Computed values

LaAuSb2 (space group P4/nmm), hole carriers
functional: r2SCAN+SOC
remark: The undoped crystal's own electrons and holes change the coefficient by 10 μV/K or more up to 10²¹ per cm³ at 300 K, up to 10²¹ at 600 K and up to 10²¹ at 900 K, and the second set's often at heavier doping and lower temperature too. Those values, of which some even have their sign reversed, hang on the overlap, and on giving electrons and holes the same relaxation time. r2SCAN can close a real gap. HSE06 gives these bands no gap
Seebeck coefficient (1e+18 cm⁻³ doping, 300 K): -12 μV/K
Seebeck coefficient (1e+19 cm⁻³ doping, 300 K): -12 μV/K
Seebeck coefficient (1e+20 cm⁻³ doping, 300 K): -14 μV/K

ordered SnTe0.2S0.8 (space group C2/m), electron transport
functional: r2SCAN+SOC
remark: The undoped crystal's own electrons and holes change the coefficient by 10 μV/K or more up to 10¹⁹ per cm³ at 300 K, up to 10²⁰ at 600 K and up to 10²⁰ at 900 K, and the second set's often at heavier doping and lower temperature too. Those values, of which some even have their sign reversed, hang on the gap, and on giving electrons and holes the same relaxation time. r2SCAN can close a real gap. HSE06 gives these bands no gap
Seebeck coefficient (1e+21 cm⁻³ doping, 300 K): -37 μV/K

NaC3H2O3N3·H2O (space group P-1), hole carriers
functional: HSE06+SOC
remark: The holes are so heavy that they may hop rather than move in bands, which the calculation assumes
Seebeck coefficient (1e+18 cm⁻³ doping, 300 K): 757 μV/K
Seebeck coefficient (1e+19 cm⁻³ doping, 300 K): 559 μV/K
Seebeck coefficient (1e+20 cm⁻³ doping, 300 K): 360 μV/K
Seebeck coefficient (1e+21 cm⁻³ doping, 300 K): 164 μV/K

Ba(OH)2 (space group P21/c), holes
functional: r2SCAN+SOC
remark: The holes are so heavy that they may hop rather than move in bands, which the calculation assumes
Seebeck coefficient (1e+21 cm⁻³ doping, 300 K): 109 μV/K

δ-GaSe, hole carriers
functional: r2SCAN+SOC
Seebeck coefficient (1e+19 cm⁻³ doping, 300 K): 241 μV/K

Si2Te (space group Cmcm), electrons
functional: r2SCAN+SOC
remark: The undoped crystal's own electrons and holes change the coefficient by 10 μV/K or more up to 10²⁰ per cm³ at 300 K, up to 10²⁰ at 600 K and up to 10²¹ at 900 K, and the second set's often at heavier doping and lower temperature too. Those values, of which some even have their sign reversed, hang on the overlap, and on giving electrons and holes the same relaxation time. r2SCAN can close a real gap. HSE06 gives these bands a gap of 0.05 eV
Seebeck coefficient (1e+19 cm⁻³ doping, 300 K): 9 μV/K

ordered Sn0.8Ge0.2Te0.8Se0.2 (space group R3m), electron transport
functional: r2SCAN+SOC
remark: The undoped crystal's own electrons and holes change the coefficient by 10 μV/K or more up to 10¹⁸ per cm³ at 300 K, up to 10¹⁹ at 600 K and up to 10²⁰ at 900 K, and the second set's often at heavier doping and lower temperature too. Those values hang on the gap, and on giving electrons and holes the same relaxation time. r2SCAN usually makes a gap too narrow. HSE06 gives these bands a gap of 0.17 eV
Seebeck coefficient (1e+21 cm⁻³ doping, 300 K): -46 μV/K

10H-ZnS, electron transport
functional: HSE06+SOC
Seebeck coefficient (1e+18 cm⁻³ doping, 300 K): -289 μV/K
Seebeck coefficient (1e+19 cm⁻³ doping, 300 K): -116 μV/K

ordered Sc2Te2.5S0.5 (space group C2/m), electron transport
functional: r2SCAN+SOC
remark: The undoped crystal's own electrons and holes change the coefficient by 10 μV/K or more up to 10²⁰ per cm³ at 300 K, up to 10²¹ at 600 K and up to 10²¹ at 900 K, and the second set's often at heavier doping and lower temperature too. Those values, of which some even have their sign reversed, hang on the overlap, and on giving electrons and holes the same relaxation time. r2SCAN can close a real gap
Seebeck coefficient (1e+18 cm⁻³ doping, 300 K): 12 μV/K
Seebeck coefficient (1e+19 cm⁻³ doping, 300 K): 12 μV/K
Seebeck coefficient (1e+20 cm⁻³ doping, 300 K): 9 μV/K

half-Heusler TiPtSn, electron transport
functional: HSE06+SOC
Seebeck coefficient (1e+18 cm⁻³ doping, 300 K): -629 μV/K
Seebeck coefficient (1e+19 cm⁻³ doping, 300 K): -431 μV/K
Seebeck coefficient (1e+20 cm⁻³ doping, 300 K): -237 μV/K
Seebeck coefficient (1e+21 cm⁻³ doping, 300 K): -84 μV/K

SrY2S4 (space group Cmcm), hole carriers
functional: r2SCAN+SOC
Seebeck coefficient (1e+21 cm⁻³ doping, 300 K): 56 μV/K

Ba3Cd2Sb4 (space group C2/m), hole carriers
functional: r2SCAN+SOC
remark: The undoped crystal's own electrons and holes change the coefficient by 10 μV/K or more up to 10²⁰ per cm³ at 300 K, up to 10²⁰ at 600 K and up to 10²¹ at 900 K, and the second set's often at heavier doping and lower temperature too. Those values, of which some even have their sign reversed, hang on the overlap, and on giving electrons and holes the same relaxation time. r2SCAN can close a real gap. HSE06 gives these bands no gap
Seebeck coefficient (1e+18 cm⁻³ doping, 300 K): -7 μV/K
Seebeck coefficient (1e+19 cm⁻³ doping, 300 K): -5 μV/K
Seebeck coefficient (1e+20 cm⁻³ doping, 300 K): 19 μV/K

Ba3SbBO3 (space group P6_3/mmc), electron transport
functional: r2SCAN+SOC
Seebeck coefficient (1e+21 cm⁻³ doping, 300 K): -99 μV/K

Cu2HfTe3 (space group C2/m), electron transport
functional: r2SCAN+SOC
remark: The undoped crystal's own electrons and holes change the coefficient by 10 μV/K or more up to 10¹⁹ per cm³ at 300 K, up to 10²⁰ at 600 K and up to 10²⁰ at 900 K, and the second set's often at heavier doping and lower temperature too. Those values, of which some even have their sign reversed, hang on the gap, and on giving electrons and holes the same relaxation time. r2SCAN usually makes a gap too narrow. HSE06 gives these bands a gap of 0.41 eV
Seebeck coefficient (1e+18 cm⁻³ doping, 300 K): -3 μV/K
Seebeck coefficient (1e+21 cm⁻³ doping, 300 K): -19 μV/K

β′-Mg9Si5, hole carriers
functional: r2SCAN+SOC
remark: The undoped crystal's own electrons and holes change the coefficient by 10 μV/K or more up to 10¹⁹ per cm³ at 300 K, up to 10¹⁹ at 600 K and up to 10²⁰ at 900 K, and the second set's often at heavier doping and lower temperature too. Those values, of which some even have their sign reversed, hang on the gap, and on giving electrons and holes the same relaxation time. r2SCAN usually makes a gap too narrow. HSE06 gives these bands a gap of 0.17 eV
Seebeck coefficient (1e+18 cm⁻³ doping, 300 K): 7 μV/K

SrCa2Te3 (space group P-3m1), hole carriers
functional: r2SCAN+SOC
Seebeck coefficient (1e+21 cm⁻³ doping, 300 K): 23 μV/K